First-principles data

WC run on ScInAlN₃ [P3m1] (remark: doubtful) finished: harmonic average of the effective mass of holes over crystal directions = 0.685 m0
TASK run on YAgS₂ [P4̄2₁m] finished: harmonic average of the effective mass of holes over crystal directions = 0.722 m0
r²SCAN run on Ag₄I₃Br [I4̄2m] finished: harmonic average of the effective mass of holes over crystal directions = 0.511 m0
r²SCAN run on Mg5NiO6 [C2/m] finished: harmonic average of the effective mass of holes over crystal directions = 1.522 m0, largest atomic spin magnetic moment = 1.666 Bohr magnetons
r²SCAN run on Li2MgPbSe3S [P1] finished: harmonic average of the effective mass of holes over crystal directions = 0.576 m0
r2SCAN+D3(BJ) run on Ra₂ZrTiO₆ [Fm3̄m] (remark: doubtful) finished: harmonic average of the effective mass of holes over crystal directions = 1.347 m0
TASK run on AsFCl2 [Cm] finished: harmonic average of the effective mass of holes over crystal directions = 1.612 m0
PBEsol+D3 run on MgZn₅S₃Se₃ [P3m1] finished: harmonic average of the effective mass of holes over crystal directions = 0.373 m0
r²SCAN run on MgY₂O₄ [Cmcm] (remark: doubtful) finished: harmonic average of the effective mass of holes over crystal directions = 1.181 m0
r2SCAN+D4 run on Ca₂CdZn₂Te₅ [I4̄m2] finished: harmonic average of the effective mass of holes over crystal directions = 0.533 m0
GGA-PBEsol run on RbNaZn₂P₂ [P3̄m1] finished: harmonic average of the effective mass of holes over crystal directions = 0.192 m0, arithmetic mean of the Voigt and Reuss shear moduli = 28.94 GPa, Hill-averaged Young's modulus = 70.59 GPa, second-order elastic constant C11 = 131.1 GPa, second-order elastic constant C12 = 38.28 GPa
SCAN+rVV10 run on Mg₂Sb₂O₇ [C2/m] finished: harmonic average of the effective mass of holes over crystal directions = 4.195 m0
r²SCAN run on K₂Ba₂BiSb [P4̄m2], 1 + 1 superlattice (remark: doubtful) finished: harmonic average of the effective mass of holes over crystal directions = 1.212 m0
TASK run on Sr₃BN₃ [P4/mmm] (remark: doubtful) finished: harmonic average of the effective mass of holes over crystal directions = 0.667 m0
LDA+U run on ZnAlBO₄ [I4̄] finished: harmonic average of the effective mass of holes over crystal directions = 2.676 m0
TM run on ScY2AlN4 [P2/m] (remark: doubtful: the gap is so narrow that the bands may be inverted) finished: harmonic average of the effective mass of holes over crystal directions = 0.354 m0